{"formula": "Cs3ScAs2", "sg": "Ibam", "xc": "r²SCAN+rVV10", "ΔHf [eV atom⁻¹]": -0.87}
{"formula": "NaHfAsSe", "sg": "R3m, no. 160", "xc": "DFT (r2SCAN)", "ΔHf [eV atom⁻¹]": -1.23}
{"formula": "Ba₄CaPo₅", "sg": "R-3m, no. 166", "xc": "r²SCAN+rVV10", "ΔHf [eV atom⁻¹]": -1.80}
{"formula": "In7Sb", "sg": "Fm-3m", "xc": "DFT (r2SCAN)", "ΔHf [eV atom⁻¹]": 0.03}
{"formula": "La₃Mg₂Au₃Al", "sg": "Amm2, no. 38", "xc": "DFT (r2SCAN)", "ΔHf [eV atom⁻¹]": -0.74}
{"formula": "Cs5PaO6", "sg": "C2/m", "xc": "r²SCAN+rVV10", "ΔHf [eV atom⁻¹]": -2.10}
{"formula": "CoNiRh₂", "sg": "P4/mmm, no. 123", "xc": "DFT (r2SCAN)", "ΔHf [eV atom⁻¹]": 0.00}
{"formula": "C15 Laves phase CeIr₂", "xc": "DFT (r2SCAN)", "ΔHf [eV atom⁻¹]": -0.82}
{"formula": "Sc2RuGe2", "sg": "C2/m", "xc": "DFT (r2SCAN)", "ΔHf [eV atom⁻¹]": -0.83}
{"formula": "NiCu₃", "sg": "I4/mmm, no. 139", "xc": "DFT (r2SCAN)", "ΔHf [eV atom⁻¹]": 0.02}
{"formula": "K₃PaU₂O₉", "sg": "P-3m1, no. 164", "xc": "DFT (r2SCAN)", "ΔHf [eV atom⁻¹]": -3.26}
{"formula": "Zr₂FeGe", "sg": "P2₁/m, no. 11", "xc": "DFT (r2SCAN)", "ΔHf [eV atom⁻¹]": -0.48}
{"formula": "Ni2Pt", "sg": "Pm", "xc": "DFT (r2SCAN)", "ΔHf [eV atom⁻¹]": -0.08}
{"formula": "SrLaSe₂", "sg": "P4/mmm, no. 123", "xc": "r²SCAN+rVV10", "ΔHf [eV atom⁻¹]": -2.29}
{"formula": "Sr₅ZnGa₂", "sg": "I4/mcm, no. 140", "xc": "DFT (r2SCAN)", "ΔHf [eV atom⁻¹]": -0.29}
{"formula": "InAl₂F₉", "sg": "P321, no. 150", "xc": "DFT (r2SCAN)", "ΔHf [eV atom⁻¹]": -3.49}